DFT results

| Formula | Symmetry | System | Theory | Remark | Result |
|---|---|---|---|---|---|
| single Ir atom adsorbed at the B step edge (triangular microfacet) of Ru(0001) | - | - | r2SCAN+rVV10 | this method missed its lab check on metal adatoms; the slab's magnetism may be an artefact | E_ads(step foot) relative to the gas-phase atom (negative = exothermic) -6.877 eV |
| gaseous AlMe3(thf) | - | name: trimethyl(tetrahydrofuran)aluminium | ωB97X-D3(BJ) | - | ZPE 6.184 eV |
| threefold-coordinated Si atom bonded to two Si and one O, close to the interface of HfO2/SiO2 on Si(001) | - | 0.6 Å into the Si from interface 1, the upper (001) face of Si against SiO2, total charge 0, reaction: Si• + HF → Si-F + H | r2SCAN+rVV10 | one path at one site in one model; the released atom ends up bonded, not free; not checked against measurements | forward energy barrier 1.71 eV; activation energy for the reverse reaction, E_a,r 1.69 eV; reaction energy 0.02 eV |
| CH3CH(CH3)NH on the Al/Ni-terminated (110) surface of NiAl | - | - | optB88-vdW//rev-vdW-DF2 | the same calculation in rev-vdW-DF2 missed its lab check | formation energy relative to CH4(g), NH3(g) and H2(g) 1.29 eV |
| amorphous Si2N2O with 1.7 NH2, 3.4 OH and 3.4 NH per nm² | - | reaction O-H* + RuO4 → O-RuO3(OH)*, 1.18 nm² cell, gas at 10 Pa | transition-state theory on r2SCAN+rVV10 | this method missed its lab check on sticking probabilities; its edge-sharing tetrahedra may be unusually reactive; one patch of a glass that a learned potential made; the slab has a lower form | log10 of the back-reaction rate constant in s⁻¹ at 250 °C 10.7 |
| Sn-doped non-polar orthorhombic Hf0.5Zr0.5O2 (Pbcn), Sn on 6.25% of cation sites, 3.12% of O sites vacant and uncompensated | - | zero stress, one Hf15Zr15Sn2O62 special quasirandom structure (SQS) | DFT-PBEsol | not checked against measurements | smallest pseudocubic lattice constant 4.968 Å; middle pseudocubic lattice parameter 5.173 Å; longest pseudocubic lattice constant 5.632 Å |
| diamond cubic elemental silicon | Fd-3m | N_i–C_Si, charge +1, Cs symmetry, local vibrational mode: the highest of 5, mainly a stretch of Si-N | DFT-r2SCAN | - | harmonic vibrational frequency 894 1/cm; harmonic vibrational frequency (64-site supercell, single k-point) 889 1/cm; harmonic wavenumber after ¹⁴N → ¹⁵N isotopic substitution at the defect N atom 873 1/cm; ω_harm (²⁸Si → ³⁰Si at one Si 1.69 Å from defect N) 885 1/cm |
| gaseous B(AsH3) | - | name: (arsine)boron | binary-encounter-Bethe (BEB) theory on Hartree-Fock orbitals with an ωB97M-V threshold | not checked against measurements | total ionization cross section at an incident electron energy of 8 eV 0.303 Å²; total ionization cross section at an incident electron energy of 10 eV 0.926 Å²; total ionization cross section at an incident electron energy of 12 eV 1.70 Å²; total ionization cross section at an incident electron energy of 15 eV 2.70 Å²; total ionization cross section at an incident electron energy of 20 eV 4.63 Å²; total ionization cross section at an incident electron energy of 30 eV 6.84 Å² |
| TS3 for Si–N cleavage in Si(NH2)2F-NHSiH3 (Si3N4 cluster model) by OH⁻ in water | - | 3 further explicit waters, etchant at 1 mol/L, associative path; at this point: Si-N breaks and H transfer | ωB97M-V/SMD//B3LYP-D4 | - | bond order (Wiberg) of the Si–N linkage to the departing fragment 0.22; charge of the central Si in Knizia's intrinsic atomic orbital scheme 1.82 e; partial charge on the leaving nitrogen from intrinsic atomic orbital analysis -0.98 e |
| a-InGaZnO4 model prepared by cooling at 3 K/ps | - | O atom (bonded to 2 In and 2 Zn; 3.80 Å from the defect) at an O vacancy holding two H (charge +2; as one H on metal and a hydroxyl; the missing O was bonded to 2 In, 1 Ga and 1 Zn; nearest metals Ga at 1.9 Å, Zn at 2.1 Å, In at 2.3 Å, In at 2.5 Å and Zn at 3.3 Å) | LAK on r2SCAN geometries | such values missed their lab check; a learned potential made the glass | nuclear quadrupole coupling constant C_Q of ¹⁷O -2.79 MHz |
| cubic NiSc | Pm-3m | - | r2SCAN + Boltzmann transport with electron-phonon scattering | this method missed its lab check | phonon-limited electrical resistivity at 295 K 8.27 μΩ-cm; electron mean free path λ at 295 K, from the ρλ product and the phonon-limited resistivity 8.68 nm |
| In-Ga-Zn oxide (amorphous, 2:1:3 metal atomic ratio) | - | O atom (neighbours Ga at 1.97 Å (which has 4 O), Zn at 1.98 Å (3 O), Zn at 1.98 Å (4 O), Zn at 2.06 Å (4 O); 2.48 Å from the defect) at an O vacancy (charge +1; the missing O was bonded to 2 In, 1 Ga and 1 Zn; nearest metals In at 1.9 Å, Zn at 2.2 Å, Ga at 2.3 Å, In at 2.8 Å and Zn at 3.7 Å) | LAK on r2SCAN geometries | not checked against measurements; a learned potential made the glass; this form is never the stable one in HSE06 | contact hyperfine parameter for O-17 -43.9 MHz; smallest-magnitude principal component of the oxygen-17 hyperfine interaction -35.1 MHz; principal ¹⁷O HFCC (middle in magnitude) -35.2 MHz; ¹⁷O hyperfine principal value (largest in magnitude) -61.4 MHz |
| gaseous NbF5(AsH3) | - | - | PBE0-D3(BJ) | - | molecular dipole 3.40 D; HOMO level -9.21 eV; theoretical ε_LUMO − ε_HOMO 6.54 eV; zero point energy 93.1 kJ/mol; standard molar entropy S°_m(298 K) 423 J/(mol K); harmonic ν̃ of the most intense IR band 685 1/cm |
| Ge(100)-(2×1) with OH-Ge-Ge-H dimers, all oriented the same way along the row | - | reaction O-H* + WF6 → O-WF5* + HF (first ligand exchange), 1.28 nm² surface cell | transition-state theory on HSE06-D3(BJ)//r2SCAN+rVV10 | r2SCAN+rVV10 missed its lab check on barriers | lg(r/s⁻¹) per free surface site, gas → TS, 1 Torr, 100 °C 0.8; lg(r/s⁻¹) per free surface site, gas → TS, 1 Torr, 200 °C 0.8; lg(r/s⁻¹) per free surface site, gas → TS, 1 Torr, 300 °C 0.7; lg(r/s⁻¹) per free surface site, gas → TS, 1 Torr, 400 °C 0.8; log10(k/s⁻¹) from the adsorbed state at 100 °C 3.5; log10(k/s⁻¹) from the adsorbed state at 200 °C 5.6 |
| gas-phase dissociative electron attachment e⁻ + HfCl3(NMe2) → HfCl3⁻ + NMe2 | - | - | PBE0-D3(BJ)//ωB97X-D3(BJ) | not checked against measurements | thermochemical threshold E_th(0 K) 2.90 eV |
| single Ga-for-Ru substitution 2.1 Å under the mixed Al–Ru termination of RuAl(110) | - | - | r2SCAN+rVV10 on rescaled rev-vdW-DF2 geometries | the same calculation in rev-vdW-DF2 missed its lab check on pure metals; the slab may have a lower magnetic state | formation energy of substitutional Ga at the Ru site relative to GaH3(g) − 3/2 H2(g) and Ru(s) -1.44 eV; E_segr from a like site at 4.2 Å depth to this site (negative if exothermic) -0.34 eV |
| clean TiN(100) slab | - | C atom (bonded to O and W; one of 5 alike) of intact adsorbed W(CO)6, coverage = 0.86/nm2 | r2SCAN ΔSCF on r2SCAN+rVV10 geometries | its lab check passed, but had no case like this; a charge-transfer final state, so the main line may lie higher | E_B(C 1s) (E_F = 0, calibrated to one experimental line) 286.53 eV |
| RhAl | Pm-3m | free-standing 0.58 nm diameter [100] nanowire, 6 atoms per repeat, as Al3Rh3, 300 K, current along the wire | DFT-r2SCAN | not checked against measurements | ballistic conductance at E − E_F = -0.2 eV 3.87 G₀; ballistic conductance at E − E_F = -0.1 eV 3.10 G₀; ballistic conductance at E − E_F = +0.1 eV 3.36 G₀; ballistic conductance at E − E_F = +0.2 eV 3.02 G₀ |
| pair of neutral H and Mg atoms in vacuum | - | lowest state found, a positive value means Mg is the positive end of the dipole | scalar-relativistic r2SCAN | - | μ(R = 0.05 Å) -0.05 D; μ(R = 0.07 Å) -0.09 D; μ(R = 0.1 Å) -0.14 D; μ(R = 0.125 Å) -0.19 D; μ(R = 0.15 Å) -0.24 D; μ(R = 0.2 Å) -0.32 D |
| bulk solid GaF3 | R-3c | etch reaction GaF3(s) + 2 NH3(g) → GaF3(NH3)2(g) | r2SCAN+rVV10 | - | overall reaction energy per atom removed 0.18 eV |
| NH2 adsorbed on Ni/Si-terminated NiSi(010) (axes b < a < c) | - | - | rev-vdW-DF2 | - | shortest N–Si bond length between adsorbate and surface 1.94 Å; intramolecular N–H bond length of the adsorbed species 1.03 Å |
| Ta(NH2)Cp adsorbed on N-terminated ε-TaN(10-11) | - | - | optB88-vdW//rev-vdW-DF2 | the same calculation in rev-vdW-DF2 missed its lab check | E_form using solid Ta and CH4, NH3 and H2 gases as references 2.30 eV |
| gaseous Al(C2H5)I2 | - | partial pressure 10 Pa in 100 Pa of N2 | unimolecular rate theory on PBE0-D3(BJ) | the same calculation in ωB97M-V missed its lab check on main-group rates | log10 of the total first-order rate constant for one-step unimolecular decomposition, in s⁻¹, at 100 °C -7.7; log10 of the total first-order rate constant for one-step unimolecular decomposition, in s⁻¹, at 200 °C -3.4; log10 of the total first-order rate constant for one-step unimolecular decomposition, in s⁻¹, at 300 °C -0.6; log10 of the total first-order rate constant for one-step unimolecular decomposition, in s⁻¹, at 400 °C 1.4; temperature for a total one-step unimolecular decomposition rate of 0.01 s⁻¹ 245 °C |
| bare Mo(110) | - | reaction MoCl5 → MoCl4* + Cl* at a full inhibitor layer of ethanol (bound by EtOH → C2H5O* + ½ H2; 5.9 per nm²), 1.54 nm² cell | optB88-vdW//r2SCAN+rVV10 | not checked against measurements; its electronic state is in doubt; other bonds change too; the inhibitors move aside, over an unknown barrier | ΔE_rxn (separated reactants → adsorbed products) -3.22 eV |
| atomic fluorine adsorbed as a layer on Si-terminated Mo3Si(110) | - | surface cell area 1.35 nm² | RPBE//rev-vdW-DF2 | not checked against measurements; the surface itself rearranges | mean formation energy per adsorbate at 8.9 per nm², against F2(g) -3.44 eV; mean formation energy per adsorbate at 11.8 per nm², against F2(g) -3.35 eV; mean formation energy per adsorbate at 14.8 per nm², against F2(g) -3.26 eV |
| the reaction CHCCHC* → CHCCC* + H* on Al-terminated θ-CuAl2(001) | - | - | RPBE//rev-vdW-DF2 | the surface itself rearranges | barrier height from the adsorbed reactant to the transition state 1.15 eV |
| the gas-phase dissociative ionization e⁻ + AsF2 → AsF + F⁺ + 2 e⁻ | - | - | B2GP-PLYP-D3(BJ)//ωB97X-D3(BJ) | not checked against measurements | thermochemical threshold E_th(0 K) 21.90 eV |
| the reaction CHCHC* → CHCC* + H* on Al-terminated Al3Ta(110) | - | - | RPBE//rev-vdW-DF2 | - | barrier height from the adsorbed reactant to the transition state 1.72 eV |
| hydrolysis of the Ge–Si bond in the SiGe cluster model Ge(OH)3-SiH3 by H2O in aqueous solution | - | microsolvated by 3 additional waters, in pure water, associative channel | ωB97M-V/SMD//B3LYP-D4 | this method missed its lab check; in ωB97M-V/SMD it lies below a neighboring minimum, so is no barrier from that side | ΔG‡(TS1) relative to separated reactants (Ge–O formation + 2 H transfers, 25 °C) 83.7 kJ/mol; ΔG(TS3, 2 H transfers) vs. separated reactants at 25 °C 165.6 kJ/mol |
| gas-phase ion-pair formation e⁻ + Rh(acac)(C2H4) → Rh(C2H4)⁺ + acac⁻ + e⁻ | - | acac: acetylacetonato | ωB97M-V//ωB97X-D3(BJ) | not checked against measurements | thermochemical threshold E_th(0 K) 7.68 eV |
| gas-phase reaction P(NiPr2)3 → P(NiPr2)2 + NiPr2 | - | - | a collision-limit estimate on ωB97M-V//PBE0-D3(BJ) | not checked against measurements | maximum possible log10 k∞ at 200 °C, k∞ in s⁻¹ -5.5; maximum possible log10 k∞ at 300 °C, k∞ in s⁻¹ -0.7; maximum possible log10 k∞ at 400 °C, k∞ in s⁻¹ 2.7 |
| removal of one chlorine atom from an isolated GeCl2I2 molecule to leave GeClI2 | - | - | PBE0-D3(BJ)//ωB97X-D3(BJ) | not checked against measurements | bond strength (BDE, 0 K) 3.51 eV |